wurtzite Si0.5Ge0.5 [P63mc] by DFT (PBEsol) -> mean atomic volume 21.4 Å³/atom
bütschliite K2CaC2O6, neutral C-site vacancy (V_C), supercell of 33 atoms by DFT (PBE) -> net spin magnetic moment per cell 2 μ_B, maximum atom-resolved spin moment 0.516 μ_B
rutile-type silicon(IV) oxide, (1 1 0) surface, 14.8 Å slab by SevenNet-l3i5 (machine-learned potential) -> surface energy 1.18 J/m^2; vs measured: SiO2 (phase not stated): mean surface energy = 0.307 J/m² (silica)
WSSe, neutral W vacancy in a sheet, 36-atom cell, from the pure elements by DFT (PBE) -> formation energy 5.72 eV
NiZnS4 [P21/c] by WC -> mean density of states in a window of roughly ±0.4 eV centred on EF 0.480 states/eV per atom
dipotassium hexafluorotitanate [P-3m1], (10-10) surface, 5.0 Å slab by DFT (PBE) -> surface energy 0.20 J/m^2
Fe2Ni [I4/mmm] by DFT (PBEsol) (remark: doubtful) -> spin polarisation in the vicinity of the Fermi level -16.46 %
NbW2MoSe8 [Pmm2], P incorporated on the Se sublattice (P_Se) (site 1 of 4), on 1 of 16 sublattice sites by PBE+D3(BJ) -> substitutional energy 1.18 eV
BiSbTe3 [Cm], two-dimensional crystal, 2 monolayers by PBE+D3(BJ) -> electron band mass 0.09 m0
ordered Ge0.5Si0.5O2 [Pc], (0 1 0) surface, 15.3 Å slab by DFT (PBEsol) -> average nearest-neighbour interatomic distance 1.642 angstrom, film thickness measured between the outermost atomic centers 13.23 angstrom, minimum nearest-neighbour distance 1.536 angstrom
Ga3AsSb2 [P3m1] by DFT (PBE) -> a 4.293 angstrom, cell parameter along the c axis 10.51 angstrom, density 5.223 g/cm3, average nearest-neighbour interatomic distance 2.591 angstrom, minimum nearest-neighbour distance 2.501 angstrom
AlInGa2O6 [R3], neutral In-on-Al antisite defect (In_Al), supercell of 40 atoms by DFT (r2SCAN) -> average outward breathing displacement of the defect's nearest neighbours 0.166 angstrom, maximum host-atom displacement 0.225 angstrom